## GdTa3O9 (P21/m, no. 11)
r²SCAN results
mass per unit volume: 8.58 g/cm^3
energy above the convex hull of competing phases: -1 meV atom⁻¹
cohesive energy: 7.41 eV/atom